Crystal  Symmetry  Functional  Result
Mg2Hg  Pnma, No. 62  r2SCAN meta-GGA  nearest neighbours (Mg–Hg) 2.86 Å
Ce3Pa2PuN6  C2/m, No. 12  r2SCAN meta-GGA  nearest neighbours (Pa–N) 2.39 Å; nearest neighbours (Pu–N) 2.49 Å; nearest neighbours (Ce–N) 2.55 Å
NaPb2RhO6  R3  r2SCAN meta-GGA  nearest neighbours (Rh–O) 1.97 Å; nearest neighbours (Pb–O) 2.18 Å; nearest neighbours (Na–O) 2.24 Å
NaGe2BO6  C2/c  r2SCAN meta-GGA  nearest neighbours (B–O) 1.48 Å; nearest neighbours (Ge–O) 1.74 Å; nearest neighbours (Na–O) 2.27 Å
ZnNi2O4  I41/amd, No. 141  r²SCAN+U  nearest neighbours (Ni–O) 1.89 Å; nearest neighbours (Zn–O) 1.95 Å
LaYIn6  P4/mmm, No. 123  r2SCAN meta-GGA  nearest neighbours (In–In) 3.27 Å; nearest neighbours (Y–In) 3.27 Å; nearest neighbours (La–In) 3.32 Å
Tl2MgGeSe4  I-42m, No. 121  r²SCAN+rVV10  nearest neighbours (Ge–Se) 2.38 Å; nearest neighbours (Mg–Se) 2.60 Å; nearest neighbours (Tl–Tl) 3.29 Å
Th2Fe17  R-3m, No. 166  r2SCAN meta-GGA  nearest neighbours (Fe–Fe) 2.39 Å; nearest neighbours (Th–Fe) 3.05 Å
GdMo4C4  I4/m, No. 87  r2SCAN meta-GGA  nearest neighbours (Mo–C) 2.04 Å; nearest neighbours (Gd–C) 2.68 Å
Lu3U2O10  C2/m, No. 12  r²SCAN+U  nearest neighbours (U–O) 2.16 Å; nearest neighbours (Lu–O) 2.29 Å
ScRuIrIn  Pmmm, No. 47  r2SCAN meta-GGA  nearest neighbours (Ir–In) 2.77 Å; nearest neighbours (Sc–Ru) 2.77 Å
NiRhCuZn  F-43m  r2SCAN meta-GGA  nearest neighbours (Ni–Cu) 2.51 Å; nearest neighbours (Ni–Zn) 2.51 Å; nearest neighbours (Rh–Cu) 2.51 Å